Computed values

Compound & Space group & System & Theory & Remark & Result \\
\hline
α-cristobalite SiO2(101) surface with 4.9 single silanol groups per nm² & - & O atom (in C2H6InO3; bonded to 2 O) of the adsorbed product of the step O-InMe2* + O3 → O-InMe(CH2-OOOH)* (earlier: InMe3 binds at O-H and loses Me as CH4), adsorbate coverage of 0.61 per nm² & HSE06 ΔSCF on r²SCAN+rVV10 geometries & not checked against measurements; the product may have lower forms; less sure, as electrons probably drifted into a level that the hole pulls down & core-level O 1s binding-energy shift (relative to O bonded to 2 O in gaseous O3) -7.09 eV \\
low-density a-InGaZnO4 model with ρ = 4.75 g·cm⁻³ & - & O atom (neighbours Zn at 1.96 Å (which has 4 O), Zn at 2.03 Å (4 O), In at 2.08 Å (3 O), Zn at 2.22 Å (5 O); 3.09 Å from the defect) at an O vacancy holding one H (charge +1; as H on metal; the missing O was bonded to 1 In, 1 Ga and 1 Zn; nearest metals In at 2.0 Å, Zn at 2.0 Å, Ga at 3.4 Å, In at 3.6 Å and Zn at 4.1 Å) & LAK ΔSCF on r²SCAN geometries & not checked against measurements; a learned potential made the glass; without the cell's charged background, about 0.2 eV higher per unit of positive charge & XPS chemical shift ΔE_b of the O 1s level relative to its mean in the defect-free film 0.27 eV \\
a-HfO2/a-InGaZn4O7 stack & - & O atom (bonded to 1 Ga at 1.83 Å, 2 Zn at 2.02 to 2.17 Å and 1 In at 2.24 Å; 6.6 Å into the amorphous InGaZn4O7 from the interface) in a stack & PBEsol ΔSCF on HSE06 geometries & atoms' shifts narrowly missed their lab check; one small model of the interface & O 1s BE shift (reference: mean peak position inside the amorphous InGaZn4O7 film) 0.19 eV; initial-state O 1s core-level shift with respect to the average line position inside the a-InGaZn4O7 0.06 eV; final-state part of the O 1s CLS (vs. a-InGaZn4O7 interior mean) 0.13 eV \\
bare Rh(111) & - & O atom (bonded to C, and to Rh of the surface) of intact adsorbed CF3COOH, coverage 1.01 per nm² & RPBE ΔSCF on r²SCAN+rVV10 geometries & not checked against measurements & O 1s core-level shift (CLS) from O bound to C in gas-phase CF3COOH after conversion to the vacuum scale by adding the adsorbate-free surface's work function -4.05 eV \\
Si(100)-(2×1), with one Cl on each dimer atom & - & O atom (in C4H10AlO; bonded to C and Al) of reacted AlMe2(OiPr) (split into C4H10AlClO (with Cl from the slab, with no bond to the surface) and CH3 (on Si)), coverage 0.85 per nm² & PBEsol ΔSCF on r²SCAN+rVV10 geometries & not checked against measurements; other products may be lower & ΔE_B(O 1s) relative to gas-phase Al(CH3)2(OiPr) (O bonded to C and Al) -0.59 eV \\
amorphous HfO2 on amorphous In2O3 & - & O atom (bonded to 3 Hf at 2.08 to 2.48 Å and 1 In at 2.21 Å; 2.4 Å into the amorphous HfO2 from the interface) in a stack & PBEsol ΔSCF on HSE06 geometries & atoms' shifts narrowly missed their lab check; one small model of the interface; includes this model's interface dipole & O 1s BE shift (reference: mean peak position inside the amorphous In2O3 film) 0.14 eV; initial-state O 1s core-level shift with respect to the average line position inside the a-In2O3 -0.23 eV; final-state part of the O 1s CLS (vs. a-In2O3 interior mean) 0.37 eV \\
clean NiSi(010) surface (indexed in Pnma with b as the shortest axis) & - & O atom (in O3Ru; bonded to Ru, and to Si of the surface) of reacted RuO4 (split into O3Ru (on Ni and Si) and O (on Si)), adsorbate coverage of 0.89 per nm² & PBEsol ΔSCF on r²SCAN+rVV10 geometries & not checked against measurements; the thin slab distorts; the surface is metastable, as it has a lower form; other products may be lower & O 1s core-level shift (CLS) from O bound to Ru in gas-phase RuO4 after conversion to the vacuum scale by adding the adsorbate-free surface's work function -5.34 eV \\
amorphous HfO2 layer between (001)-oriented Ti3AlC electrodes & - & O atom (bonded to 1 Al at 1.96 Å, 2 Hf at 2.12 to 2.16 Å and 1 Ti at 2.54 Å; 1.8 Å into the amorphous HfO2 from the electrode's outer plane) in a stack & r²SCAN ΔSCF & atoms' shifts narrowly missed their lab check; one small model of the interface; the stack's own moments are left out; the shift's zero is unsure by a few tenths of an eV & O 1s BE shift (reference: mean peak position in amorphous HfO2, 3–5.5 Å from the metal) -0.27 eV \\
La-doped HfO2/SiO2 dielectric stack on the (001) surface of silicon & - & O atom (bonded to 2 Si at 1.64 to 1.70 Å with an angle of 128°; 3.2 Å from the defect's centre; 1.4 Å into the amorphous SiO2 from the Si/SiO2 interface at the channel's upper face) at a Si dangling bond (backed by three Si) (charge -1; 0.4 Å into the Si from the Si/SiO2 interface at the channel's upper face) in a stack & r²SCAN ΔSCF on HSE06 geometries & atoms' shifts narrowly missed their lab check; one small model of the interface & XPS binding-energy shift of O 1s from the same atom's defect-free value -0.46 eV \\
amorphous indium gallium zinc oxide with an atomic ratio of In:Ga:Zn = 2:1:1 & - & O atom (neighbours Zn at 1.92 Å (which has 4 O), Zn at 2.08 Å (4 O), In at 2.14 Å (5 O), In at 2.15 Å (5 O); 3.33 Å from the defect) at an O vacancy (charge +2; the missing O was bonded to 3 In and 1 Zn; nearest metals Zn at 2.1 Å, In at 2.2 Å, In at 2.8 Å, In at 2.9 Å and Ga at 3.1 Å) & r²SCAN ΔSCF & not checked against measurements; a learned potential made the glass; includes a lasting rearrangement of the glass; without the cell's charged background, about 0.2 eV higher per unit of positive charge & XPS chemical shift ΔE_b of the O 1s level relative to its mean in the defect-free film 0.38 eV \\
bare Mo(110) & - & O atom (bonded to C, and to 2 Mo of the surface; one of 2 alike) of intact adsorbed tricarbonyl(2,3-dimethylbutadiene)ruthenium, coverage 0.89 per nm² & PBEsol ΔSCF on r²SCAN+rVV10 geometries & not checked against measurements; at best metastable, as a reacted form is lower & O 1s CLS after adding the surface's pre-adsorption work function (ref. O bonded to C in Ru(dmbd)(CO)3 gas) -2.88 eV \\
monoclinic zirconia & P21/c & Zr-site Cd (CdZr), charge 0, atom: O with 1 O at 1.48 Å and 3 Zr at 2.23 to 2.29 Å, 4.5 Å from the defect & r²SCAN ΔSCF & such values missed their lab check & O 1s BE shift referenced to the same crystallographic site in the pristine host 3.01 eV; O 1s core-level shift with respect to the site-averaged pristine bulk value 2.78 eV; initial-state O 1s binding-energy shift with respect to the corresponding site in the pristine crystal 2.88 eV; final-state contribution to the O 1s core-level shift relative to the same site in the perfect crystal 0.13 eV \\